DFT results

An inhibitor layer of phenol (bound by phenol → C6H5O* + H*, opening a bond of the surface) on methyl-functionalized amorphous SiO2 (model of SiOCH) with 2.8 Si-CH3/nm² and 1.4 OH/nm² (1.45 nm² surface unit cell) was studied in HSE06-D3(BJ)//r2SCAN+rVV10 (remark: r2SCAN+rVV10 missed its lab check on layers' densities and losses; one patch of a glass that a learned potential made; the slab may have a lower form; this layer may not form), where its maximum coverage before sites run out or added molecules gain over 0.5 eV less than the first equals 3.4 molecules per nm².
Within r2SCAN+rVV10, an inhibitor layer of methanethiol (bound by MeSH → CH3S* + ½ H2) on clean TiN (100) facet (1.78 nm² surface unit cell) (remark: this method missed its lab check on layers' densities and losses; its electronic state is in doubt) is found to have a maximum coverage before sites run out or added molecules gain over 0.9 eV less than the first of 6.2 molecules per nm².
An inhibitor layer of imidazole (bound by imidazole → imidazole*) on amorphous Al2O3 with 7.2×10¹⁴ OH/cm² (1.11 nm² surface unit cell) was studied in r2SCAN+rVV10 (remark: this method missed its lab check on layers' densities and losses; one more molecule would fit; one patch of a glass that a learned potential made; the slab has a lower form), where its maximum coverage before sites run out or added molecules gain over 0.5 eV less than the first equals 1.8 molecules per nm².
An inhibitor layer of trimethylamine (bound by NMe3 → C3H8N* + ½ H2) on bare W(110) (1.48 nm² cell) was studied in r2SCAN+rVV10 (remark: this method missed its lab check on layers' densities and losses; its electronic state is in doubt), where its maximum coverage before sites run out or added molecules gain over 1.2 eV less than the first equals 3.4 molecules per nm².